Computed values

Crystal & Symmetry & Functional & Remark & Result \\
\hline
tetragonal ZrV$_{2}$Mn$_{3}$ & P4/mmm & DFT (r2SCAN) & - & field gradient Vzz (Zr) -7.99 ×10²¹ V/m²; field gradient's asymmetry (Zr) 0.00; quadrupole coupling size (Zr) 34.0 MHz; highest NQR line (Zr) 10.2 MHz; field gradient Vzz (V) 0.86 ×10²¹ V/m²; field gradient's asymmetry (V) 0.00 \\
CsCaAsS4 & P21/m & r²SCAN+rVV10 & - & nearest neighbours (As–S) 2.16 Å; nearest neighbours (Ca–S) 2.84 Å; nearest neighbours (Cs–S) 3.41 Å \\
HgCdSe2 & P-4m2 & r²SCAN+rVV10 & - & electrons per atom (filled shells, Hg 5d) 10; band centre from the valence band top (filled shells, Hg 5d) -6.43 eV; electrons per atom (filled shells, Cd 4d) 10; band centre from the valence band top (filled shells, Cd 4d) -8.10 eV; electrons per atom (filled shells, Se 4p) 5.1; band centre from the valence band top (filled shells, Se 4p) -2.27 eV \\
La2Co3NiSi4 & P-4m2 & DFT (r2SCAN) & metallic, and in good metals electrons carry most of the heat & bulk over shear modulus 1.55; longitudinal sound speed 5.80 km/s; transverse sound speed 3.42 km/s; mean sound speed 3.79 km/s; Debye temperature 445 K; minimum lattice thermal conductivity 1.1 W/(m K) \\
hexagonal BaZn$_{2}$Al$_{3}$ & P6/mmm & DFT (r2SCAN) & - & elastic constant (C11) 105 GPa; elastic constant (C12) 26.5 GPa; elastic constant (C13) 40.4 GPa; elastic constant (C33) 120 GPa; elastic constant (C44) 42.7 GPa \\
orthorhombic BaMnO(BO$_{3}$) & Pnma & r²SCAN+U & - & hole mass (along b) 1.3 m_e; hole mass (along c) 1.4 m_e; hole mass (along a) 4.0 m_e \\
TbAuAl & Pnma & DFT (r2SCAN) & - & width of hyperbolic range 0.00 eV; mean interband ε2 from 800 to 2500 nm 33 \\
Ba14SrPt & Amm2 & DFT (r2SCAN) & - & states at Fermi level with spin-orbit coupling 1.03 per eV per atom \\